Relaxed structures from a DFT study of NH3 adsorbed on Al-terminated NiAl(100)

They can include metastable forms and reference structures, such as a clean host or a free molecule. Learned potentials proposed many of the starting structures, and made any amorphous part.

A slab (Al48H3NNi36), relaxed in rev-vdW-DF2 with the first 48 atoms held:
88
Lattice="10.3862 0 0 -3.9947 9.5872 0 0 0 25" pbc="T T F"
Al 1.997 0.4 6
Al 5.992 1.198 6
Al -0.399 1.997 6
Al 3.595 2.796 6
Al 7.59 3.595 6
Al 1.198 4.394 6
Al 5.193 5.193 6
Al -1.198 5.992 6
Al 2.796 6.791 6
Al 6.791 7.59 6
Al 0.399 8.389 6
Al 4.394 9.188 6
Ni 0 0 7.44
Ni 3.995 0.799 7.44
Ni 7.989 1.598 7.44
Ni 1.598 2.397 7.44
Ni 5.593 3.196 7.44
Ni -0.799 3.995 7.44
Ni 3.196 4.794 7.44
Ni 7.19 5.593 7.44
Ni 0.799 6.392 7.44
Ni 4.794 7.19 7.44
Ni -1.598 7.989 7.44
Ni 2.397 8.788 7.44
Al 1.997 0.4 8.881
Al 5.992 1.198 8.881
Al -0.399 1.997 8.881
Al 3.595 2.796 8.881
Al 7.59 3.595 8.881
Al 1.198 4.394 8.881
Al 5.193 5.193 8.881
Al -1.198 5.992 8.881
Al 2.796 6.791 8.881
Al 6.791 7.59 8.881
Al 0.399 8.389 8.881
Al 4.394 9.188 8.881
Ni 0 0 10.321
Ni 3.995 0.799 10.321
Ni 7.989 1.598 10.321
Ni 1.598 2.397 10.321
Ni 5.593 3.196 10.321
Ni -0.799 3.995 10.321
Ni 3.196 4.794 10.321
Ni 7.19 5.593 10.321
Ni 0.799 6.392 10.321
Ni 4.794 7.19 10.321
Ni -1.598 7.989 10.321
Ni 2.397 8.788 10.321
Al 2.002 0.398 11.763
Al 5.989 1.182 11.775
Al -0.397 1.997 11.752
Al 3.598 2.812 11.777
Al 7.585 3.6 11.76
Al 1.205 4.402 11.773
Al 5.197 5.191 11.79
Al -1.187 6 11.775
Al 2.798 6.791 11.767
Al 6.775 7.58 11.777
Al 0.394 8.394 11.784
Al 4.388 9.176 11.775
Ni 0.003 0.007 13.209
Ni 7.997 1.606 13.199
Ni 1.597 2.392 13.213
Ni 5.613 3.157 13.246
Ni -0.805 3.988 13.201
Ni -1.639 7.988 13.245
Ni 3.982 0.837 13.255
Ni 3.189 4.829 13.293
Ni 7.233 5.591 13.257
Ni 0.828 6.403 13.276
Ni 4.757 7.179 13.304
Ni 2.396 8.754 13.287
Al 1.978 0.412 14.617
Al 6.011 1.168 14.639
Al -0.4 1.999 14.61
Al 3.588 2.829 14.639
Al 7.612 3.579 14.617
Al 1.162 4.351 14.615
Al 5.246 5.153 14.624
Al -1.16 5.992 14.644
Al 6.761 7.59 14.635
Al 0.343 8.422 14.615
Al 4.421 9.239 14.619
Al 2.787 6.792 14.665
N 2.748 6.794 16.702
H 1.811 6.538 17.044
H 3.425 6.119 17.084
H 2.982 7.728 17.069
